Simulation summary

At the RPBE//rev-vdW-DF2 level, atomic Si adsorbed on Si-terminated TaSi2(10-12) precovered with 11.8 Si per nm² (periodic surface cell of 1.53 square nanometres) (remark: the same calculation in rev-vdW-DF2 missed its lab check on clean surfaces; the surface itself rearranges) shows a reaction energy of formation from gaseous SiH$_4$ and gaseous H$_2$ of 0.04 eV and an adsorption energy difference from the bare surface (positive if weaker) of 0.19 eV.
According to binary-encounter-Bethe (BEB) theory on G0W0 levels//ωB97X-D3(BJ), gaseous W(OH)3 (name: trihydroxotungsten) (remark: not checked against measurements; a ground state's spin is unsure) has a k$_{iz}$ (Maxwellian, T$_e$ = 2 eV) of 6.4e-16 m³/s, a k$_{iz}$ (Maxwellian, T$_e$ = 3 eV) of 3.8e-15 m³/s, a k$_{iz}$ (Maxwellian, T$_e$ = 5 eV) of 2e-14 m³/s and a k$_{iz}$ (Maxwellian, T$_e$ = 10 eV) of 9e-14 m³/s.
According to DFT-HSE06, Na replacing Al in AlN (charge -1, spin 1/2, about Cs symmetry, nucleus: N with 3 Al at 1.88 to 1.91 Å and 1 Na at 2.22 Å, with the most spin) has a spin-up minus spin-down p occupation in the atom's PAW sphere of 0.498 electrons.
At the r2SCAN+rVV10 level, Mg in place of Al paired with a vacancy of N at the 180° domain wall on (11-20) in wurtzite AlN (the armchair inversion boundary, charge +2, defect at (0.333, 0.667, 0) and (-0.333, 0.333, 0) of the non-polar parent's cell, one defect per 107 Å² of wall, wall moving held flat) (remark: not checked against measurements) shows a ΔE‡ for motion of the undefected domain wall, same area of wall of 2.042 eV.
According to DFT-HSE06, Cd replacing Si in alpha-quartz SiO$_2$ [P3$_2$21] (charge -1, spin 1/2, about C1 symmetry, nucleus: O with 1 Si at 1.66 Å and 1 Cd at 2.40 Å, with the most spin) has a spin-up minus spin-down p occupation in the atom's PAW sphere of 0.706 electrons.
At the PW6B95-D3(BJ)//ωB97X-D3(BJ) level, the gas-phase ligand exchange TaH3Cp2 + AlCl3 → TaH3CpCl + AlCpCl2 (remark: not checked against measurements) shows a H(TS) − ΣH(isolated starting reactants) at 298 K for step 2 of 2 on the singlet path of 72.0 kJ/mol.
At the collision-limit rate theory on PW6B95-D3(BJ)//ωB97X-D3(BJ) level, the gas-phase protolysis Rh(acac)(cod) + CH3CH(CH3)OH → Rh(CH3CH(CH3)O)(cod) + Hacac (Hacac: acetylacetone (enol), acac: acetylacetonate, cod: 1,5-cyclooctadiene) (remark: the same calculation in ωB97M-V missed its lab check on rates; no saddle was found, and the real rate may be far lower) shows a log10 k$_∞$ at 100 °C (upper limit, k$_∞$ in cm³ molecule⁻¹ s⁻¹) of -26.2, a log10 k$_∞$ at 200 °C (upper limit, k$_∞$ in cm³ molecule⁻¹ s⁻¹) of -22.6, a log10 k$_∞$ at 300 °C (upper limit, k$_∞$ in cm³ molecule⁻¹ s⁻¹) of -20.2 and a log10 k$_∞$ at 400 °C (upper limit, k$_∞$ in cm³ molecule⁻¹ s⁻¹) of -18.5.
At the r2SCAN+rVV10 level, the band of the antisymmetric deformation of CH3 bonded to C (2 modes per cell) at the reacting site after the step Pt(MeCp)Me3 → Pt(MeCp)Me2* + Me* on Ru(0001)-(2×2)-O (hcp hollow, 1/4 ML) (slab model with a cell area of 1.0 nm²) (remark: the product may have lower forms) shows a weight of the assigned motion in the band of 79 %.